{"compound": "β-Si3N4(0001) with 6.0 surface NH2 and 6.0 surface NH species per square nanometre", "system": "reaction N-Hf(NH2)(NMe2)2* + NH3 → N-Hf(NH2)2(NMe2)* + HNMe2 (co-reactant's ligand exchange; following N-H* + Hf(NMe2)4 → N-Hf(NMe2)3* + HNMe2 and then N-Hf(NMe2)3* + NH3 → N-Hf(NH2)(NMe2)2* + HNMe2; the grafted Hf is bonded to one NH and one NH2 of the surface), in-plane supercell area 1.50 nm²", "method": "transition-state theory on ωB97M-V//r2SCAN+rVV10", "remark": "r2SCAN+rVV10 missed its lab check on barriers; the products lie above the transition state", "log10 of the rate constant of crossing the barrier in s⁻¹ (from the adsorbed state, 300 °C)": 6.1, "log10 of the rate constant of crossing the barrier in s⁻¹ (from the adsorbed state, 400 °C)": 7.2}
{"compound": "Mo(110) at zero adsorbate coverage", "system": "etch step CH3Cl(g) → CH3 (on 3 Mo) + Cl (on 3 Mo) (CH3Cl breaking its C-Cl bond), 1.12 nm² slab cell", "method": "transition-state theory on rev-vdW-DF2//r2SCAN+rVV10", "remark": "not checked against measurements; its electronic state is in doubt", "log10 of the rate constant of crossing the barrier in s⁻¹ (from the adsorbed state, 25 °C)": 11.3}
{"compound": "HfF4(100) carrying one additional HfF4 formula unit", "system": "ligand transfer F* + AlCl(CH3)2 → Cl* + AlF(CH3)2, which hands Cl to the added Hf atom (originally bonded to 6 F), 1.52 nm² slab cell", "method": "transition-state theory on rev-vdW-DF2//r2SCAN+rVV10", "remark": "r2SCAN+rVV10 missed its lab check on barriers; a barrierless path may exist; a higher saddle may lie on the way; a lower path may exist; the products lie above the transition state", "log10 of the rate constant of crossing the barrier in s⁻¹ (from the adsorbed state, 150 °C)": 8.5, "log10 of the rate constant of crossing the barrier in s⁻¹ (from the adsorbed state, 250 °C)": 9.2, "log10 of the rate constant of crossing the barrier in s⁻¹ (from the adsorbed state, 350 °C)": 9.8}
{"compound": "clean GaN(10-10)", "system": "reaction MoO2Cl2 → MoO2Cl* + Cl* (dissociative adsorption), in-plane supercell area 0.99 nm²", "method": "transition-state theory on RPBE//r2SCAN+rVV10", "remark": "r2SCAN+rVV10 missed its lab check on barriers; a higher saddle may lie on the way; the saddle covers only a later part of the step; the saddle may be that of another motion", "log10 of the rate constant of crossing the barrier in s⁻¹ (from the start of the path, 100 °C)": 4.9, "log10 of the rate constant of crossing the barrier in s⁻¹ (from the start of the path, 200 °C)": 6.5, "log10 of the rate constant of crossing the barrier in s⁻¹ (from the start of the path, 300 °C)": 7.5, "log10 of the rate constant of crossing the barrier in s⁻¹ (from the start of the path, 400 °C)": 8.2}
{"compound": "Si(111) capped by a monolayer of H, one on each topmost Si", "system": "etch step (*Si)SiH(OH)2 + HF(g) + H2O(g) → *SiH + H2O(g) + SiHF(OH)2(g) (HF breaking the last Si-Si back bond, with H2O as the proton's relay), 1.15 nm² slab cell", "method": "transition-state theory on ωB97M-V//r2SCAN+rVV10", "remark": "r2SCAN+rVV10 missed its lab check on barriers; a lower path may exist", "log10 of the rate constant of crossing the barrier in s⁻¹ (from the adsorbed state, 25 °C)": -18.6, "log10 of the rate constant of crossing the barrier in s⁻¹ (from the adsorbed state, 250 °C)": -5.7, "log10 of the rate constant of crossing the barrier in s⁻¹ (from the adsorbed state, 600 °C)": 1.2}
{"compound": "otherwise bare Ge(001)-(2×1)", "system": "reaction C(CH3)3* → H* + CH2C(CH3)2(g) (β-hydride elimination; the group's β H atom goes to a surface Ge atom that is two bonds from its site) at the two atoms of one dimer (Ge-C(CH3)3 and Ge-H), in-plane supercell area 2.56 nm²", "method": "transition-state theory on r2SCAN+rVV10", "remark": "not checked against measurements", "log10 of the rate constant of crossing the barrier in s⁻¹ (300 °C)": -2.4, "log10 of the rate constant of crossing the barrier in s⁻¹ (400 °C)": -0.1, "log10 of the rate constant of crossing the barrier in s⁻¹ (500 °C)": 1.7}
{"compound": "otherwise adsorbate-free GaP(001) in the 2×4 mixed-dimer structure", "system": "reaction C2H5* → H* + C2H4(g) (β-hydride elimination; the group's β H atom goes to a surface P atom that is bonded to its site) at the two atoms of one dimer (Ga-C2H5 and bare P), in-plane supercell area 2.36 nm²", "method": "transition-state theory on RPBE//r2SCAN+rVV10", "remark": "not checked against measurements", "log10 of the rate constant of crossing the barrier in s⁻¹ (400 °C)": 5.4, "log10 of the rate constant of crossing the barrier in s⁻¹ (550 °C)": 6.8, "log10 of the rate constant of crossing the barrier in s⁻¹ (700 °C)": 7.8}
{"compound": "H-terminated Si(001)-(2×1) apart from the reaction site, with one subsurface C atom directly below the reaction site", "system": "reaction Si2H6(g) → SiH3* + SiH3* (dissociative adsorption) at the two atoms of one dimer (bare Si and bare Si), in-plane supercell area 2.36 nm²", "method": "transition-state theory on HSE06-D3(BJ)//r2SCAN+rVV10 with a CCSD(T) cluster correction", "remark": "r2SCAN+rVV10 missed its lab check on barriers; a lower path may exist", "log10 of the rate constant of crossing the barrier in s⁻¹ (from the adsorbed state, 800 °C)": 9.4, "log10 of the rate constant of crossing the barrier in s⁻¹ (from the adsorbed state, 1000 °C)": 9.9}
{"compound": "otherwise H-covered Si(001)-2×1", "system": "reaction SiH2Cl* + H* → SiH2* + HCl(g) (elimination from an adsorbed fragment; the group's Cl leaves with the other site's H, and its Si atom bonds to that site) at neighbouring atoms of two dimers in one row (Ge-SiH2Cl and Ge-H), 2.36 nm² cell", "method": "transition-state theory on ωB97M-V//r2SCAN+rVV10", "remark": "not checked against measurements", "log10 of the rate constant of crossing the barrier in s⁻¹ (from the start of the path, 400 °C)": -9.3, "log10 of the rate constant of crossing the barrier in s⁻¹ (from the start of the path, 600 °C)": -4.1, "log10 of the rate constant of crossing the barrier in s⁻¹ (from the start of the path, 800 °C)": -0.9, "log10 of the rate constant of crossing the barrier in s⁻¹ (from the start of the path, 1000 °C)": 1.4}
{"compound": "Re(0001) bearing 1.0 terrace Cl per nm²", "system": "etch step *ReCl2 + *Cl → ReCl3(g) (the Re is an adatom, and takes Cl from the terrace), 1.05 nm² slab cell", "method": "transition-state theory on r2SCAN+rVV10", "remark": "not checked against measurements; a higher saddle may lie on the way; the products lie above the transition state", "log10 of the rate constant of crossing the barrier in s⁻¹ (25 °C)": -6.4, "log10 of the rate constant of crossing the barrier in s⁻¹ (250 °C)": 2.0, "log10 of the rate constant of crossing the barrier in s⁻¹ (600 °C)": 6.4}
{"compound": "hydrogen-covered InN(0001)", "system": "reaction GaCH3(g) + H* → GaH(CH3)* (insertion in a surface bond) at a surface In atom, 0.75 ML H coverage, 1.30 nm² surface cell", "method": "transition-state theory on HSE06-D3(BJ)//r2SCAN+rVV10", "remark": "not checked against measurements", "log10 of the rate constant of crossing the barrier in s⁻¹ (from the adsorbed state, 400 °C)": 5.4, "log10 of the rate constant of crossing the barrier in s⁻¹ (from the adsorbed state, 550 °C)": 6.8, "log10 of the rate constant of crossing the barrier in s⁻¹ (from the adsorbed state, 700 °C)": 7.7}
{"compound": "hydroxylated (101) surface of α-cristobalite SiO2, 4.9 OH nm⁻², all single silanols", "system": "reaction O-Si(nPr)Cl2* + H2O + H2O → O-Si(nPr)Cl(OH)* + HCl + H2O (co-reactant's ligand exchange; following O-H* + Si(nPr)Cl3 → O-Si(nPr)Cl2* + HCl; the grafted Si is bonded to one O of the surface), in-plane supercell area 1.63 nm²", "method": "transition-state theory on ωB97M-V//r2SCAN+rVV10", "remark": "r2SCAN+rVV10 missed its lab check on barriers; a higher saddle may lie on the way; a lower path may exist", "log10 of the rate constant of crossing the barrier in s⁻¹ (from the adsorbed state, 100 °C)": 2.2, "log10 of the rate constant of crossing the barrier in s⁻¹ (from the adsorbed state, 200 °C)": 4.6, "log10 of the rate constant of crossing the barrier in s⁻¹ (from the adsorbed state, 300 °C)": 6.2, "log10 of the rate constant of crossing the barrier in s⁻¹ (from the adsorbed state, 400 °C)": 7.3}
{"compound": "chlorinated monoclinic HfO2(-111) (2.3 terminal + 6.9 bridging Cl nm⁻²)", "system": "etch step *HfCl2 + *O + HF(g) + H2O(g) → *HfCl2-F + *O-H + H2O(g) (HF splitting its H-F bond over HfCl2 and O, with H2O as the proton's relay), at a site where one Hf atom starts bonded to O at 1.98, O at 2.03, O at 2.06, O at 2.17, O at 2.31, Cl at 2.42, Cl at 2.73 Å, 1.31 nm² cell", "method": "transition-state theory on r2SCAN+rVV10", "remark": "not checked against measurements; a barrierless path may exist; a higher saddle may lie on the way; includes the strain of a crowded layer; the products lie above the transition state", "log10 of the rate constant of crossing the barrier in s⁻¹ (from the adsorbed state, 25 °C)": -7.2, "log10 of the rate constant of crossing the barrier in s⁻¹ (from the adsorbed state, 250 °C)": 0.3, "log10 of the rate constant of crossing the barrier in s⁻¹ (from the adsorbed state, 600 °C)": 4.2}
{"compound": "adsorbate-free Si(001)-(2×1) strained biaxially by +3.0% in the surface plane", "system": "reaction As (adatom) + Si (top layer) → As (top layer) + Si (adatom) (an adatom's exchange into the top layer), in-plane supercell area 2.51 nm²", "method": "transition-state theory on rev-vdW-DF2//r2SCAN+rVV10", "remark": "not checked against measurements; a bare dimer is flat rather than buckled in some state; a structure isn't fully relaxed; its electronic state is in doubt; on this stretched face a flat dimer may be lower", "log10 of the rate constant of crossing the barrier in s⁻¹ (400 °C)": 4.8, "log10 of the rate constant of crossing the barrier in s⁻¹ (600 °C)": 6.7, "log10 of the rate constant of crossing the barrier in s⁻¹ (800 °C)": 7.9, "log10 of the rate constant of crossing the barrier in s⁻¹ (1000 °C)": 8.7}
{"compound": "H-covered Si0.75Ge0.25(001)-2×1, coherently strained to Si (−1.0% in-plane strain)", "system": "reaction H* + H* → H2(g) (recombinative desorption) at neighbouring atoms of two dimers in one row (Si-H and Si-H), in-plane supercell area 2.36 nm²", "method": "transition-state theory on HSE06-D3(BJ)//r2SCAN+rVV10", "remark": "r2SCAN+rVV10 missed its lab check on barriers; one random arrangement of the alloy", "log10 of the rate constant of crossing the barrier in s⁻¹ (400 °C)": -2.9, "log10 of the rate constant of crossing the barrier in s⁻¹ (600 °C)": 1.0, "log10 of the rate constant of crossing the barrier in s⁻¹ (800 °C)": 3.5, "log10 of the rate constant of crossing the barrier in s⁻¹ (1000 °C)": 5.3}
{"compound": "fluorinated β-Ga2O3(010), with 11.6 F per nm²", "system": "ligand transfer F* + AlCl(CH3)2 → Cl* + AlF(CH3)2, which hands Cl to a top Ga atom (originally bonded to 3 F and 2 O), 1.37 nm² cell", "method": "transition-state theory on HSE06-D3(BJ)//r2SCAN+rVV10", "remark": "r2SCAN+rVV10 missed its lab check on barriers; a higher saddle may lie on the way; a lower path may exist; the products lie above the transition state; the surface is metastable, as it has a lower form", "log10 of the rate constant of crossing the barrier in s⁻¹ (from the adsorbed state, 150 °C)": 7.9, "log10 of the rate constant of crossing the barrier in s⁻¹ (from the adsorbed state, 250 °C)": 8.9, "log10 of the rate constant of crossing the barrier in s⁻¹ (from the adsorbed state, 350 °C)": 9.6}
{"compound": "otherwise H-terminated GaN(0001)", "system": "reaction NH2* + H* → NH3(g) (recombinative desorption) at two neighbouring top atoms (B-NH2 and Ga-H), 0.75 ML H coverage, 1.05 nm² surface cell", "method": "transition-state theory on RPBE//r2SCAN+rVV10", "remark": "r2SCAN+rVV10 missed its lab check on barriers; the products lie above the transition state; the reference surface relaxed to a lower form", "log10 of the rate constant of crossing the barrier in s⁻¹ (700 °C)": 6.5, "log10 of the rate constant of crossing the barrier in s⁻¹ (900 °C)": 7.6, "log10 of the rate constant of crossing the barrier in s⁻¹ (1100 °C)": 8.3}
{"compound": "clean Si(001)-2×1, with one P atom in the nearest like top site that isn't bonded to the site", "system": "reaction PH3(g) → PH2* + H* (dissociative adsorption) at the two atoms of one dimer (bare Si and bare Si), 2.36 nm² cell", "method": "transition-state theory on HSE06-D3(BJ)//r2SCAN+rVV10", "remark": "r2SCAN+rVV10 missed its lab check on barriers; the adsorbed state is at another site", "log10 of the rate constant of crossing the barrier in s⁻¹ (from the adsorbed state, 400 °C)": 6.9, "log10 of the rate constant of crossing the barrier in s⁻¹ (from the adsorbed state, 600 °C)": 8.2, "log10 of the rate constant of crossing the barrier in s⁻¹ (from the adsorbed state, 800 °C)": 9.0, "log10 of the rate constant of crossing the barrier in s⁻¹ (from the adsorbed state, 1000 °C)": 9.5}
{"compound": "Nb(110) with 0.8 F per nm² on its terrace", "system": "etch step *NbF2 + *F → NbF3(g) (the Nb is an adatom, and takes F from the terrace), 1.23 nm² cell", "method": "transition-state theory on RPBE//r2SCAN+rVV10", "remark": "not checked against measurements; the products lie above the transition state", "log10 of the rate constant of crossing the barrier in s⁻¹ (25 °C)": 3.3, "log10 of the rate constant of crossing the barrier in s⁻¹ (250 °C)": 7.6, "log10 of the rate constant of crossing the barrier in s⁻¹ (600 °C)": 9.8}
{"compound": "Ru(0001) bearing 4.0 terrace F per nm²", "system": "etch step *RuO2F + *F → RuO2F2(g) (the Ru is an adatom, and takes F from the terrace), 1.01 nm² slab cell", "method": "transition-state theory on r2SCAN+rVV10", "remark": "not checked against measurements; a higher saddle may lie on the way; a structure isn't fully relaxed; the path was followed in a higher electronic state; the products lie above the transition state", "log10 of the rate constant of crossing the barrier in s⁻¹ (25 °C)": 0.3, "log10 of the rate constant of crossing the barrier in s⁻¹ (250 °C)": 6.1, "log10 of the rate constant of crossing the barrier in s⁻¹ (600 °C)": 9.1}
{"compound": "hydroxyl-terminated hexagonal La2O3(0001) with a surface OH density of 10.0 nm⁻²", "system": "reaction O-H* + O-HfCl3* → (O)2HfCl2* + HCl (later ligand exchange; following O-H* + HfCl4 → O-HfCl3* + HCl; the grafted Hf is bonded to one O and two OH of the surface), in-plane supercell area 1.20 nm²", "method": "transition-state theory on rev-vdW-DF2//r2SCAN+rVV10", "remark": "r2SCAN+rVV10 missed its lab check on barriers; a lower path may exist; the products lie above the transition state; the saddle may be that of another motion", "log10 of the rate constant of crossing the barrier in s⁻¹ (100 °C)": -6.2, "log10 of the rate constant of crossing the barrier in s⁻¹ (200 °C)": -1.9, "log10 of the rate constant of crossing the barrier in s⁻¹ (300 °C)": 0.9, "log10 of the rate constant of crossing the barrier in s⁻¹ (400 °C)": 2.9}
{"compound": "fluorinated α-Al2O3(0001) with 10.2 F/nm²", "system": "ligand transfer F* + Si(CH3)4 → CH3* + SiF(CH3)3, which hands CH3 to a top Al atom (originally bonded to 2 O and 2 F), 1.37 nm² slab cell", "method": "transition-state theory on rev-vdW-DF2//r2SCAN+rVV10", "remark": "r2SCAN+rVV10 missed its lab check on barriers; a higher saddle may lie on the way; the starting site has a lower form", "log10 of the rate constant of crossing the barrier in s⁻¹ (from the adsorbed state, 150 °C)": 0.6, "log10 of the rate constant of crossing the barrier in s⁻¹ (from the adsorbed state, 250 °C)": 2.8, "log10 of the rate constant of crossing the barrier in s⁻¹ (from the adsorbed state, 350 °C)": 4.3}
{"compound": "a-Ta2O5 surface, OH coverage 4.7 nm⁻²", "system": "reaction O-H* + AlEt3 → O-AlEt2* + C2H6 (first ligand exchange), in-plane supercell area 1.27 nm²", "method": "transition-state theory on HSE06-D3(BJ)//r2SCAN+rVV10", "remark": "r2SCAN+rVV10 missed its lab check on barriers; one patch of a glass that a learned potential made", "log10 of the rate constant of crossing the barrier in s⁻¹ (from the adsorbed state, 100 °C)": 6.6, "log10 of the rate constant of crossing the barrier in s⁻¹ (from the adsorbed state, 200 °C)": 7.6, "log10 of the rate constant of crossing the barrier in s⁻¹ (from the adsorbed state, 300 °C)": 8.3, "log10 of the rate constant of crossing the barrier in s⁻¹ (from the adsorbed state, 400 °C)": 8.7}
{"compound": "bixbyite In2O3(111) with a bridging hydroxyl coverage of 3.4 OH/nm²", "system": "reaction O-H* + HfCl4 → O-HfCl3* + HCl (first ligand exchange), in-plane supercell area 1.78 nm²", "method": "transition-state theory on rev-vdW-DF2//r2SCAN+rVV10", "remark": "r2SCAN+rVV10 missed its lab check on barriers; the products lie above the transition state; the saddle may be that of another motion", "log10 of the rate constant of crossing the barrier in s⁻¹ (from the adsorbed state, 100 °C)": -2.1, "log10 of the rate constant of crossing the barrier in s⁻¹ (from the adsorbed state, 200 °C)": 1.3, "log10 of the rate constant of crossing the barrier in s⁻¹ (from the adsorbed state, 300 °C)": 3.5, "log10 of the rate constant of crossing the barrier in s⁻¹ (from the adsorbed state, 400 °C)": 5.0}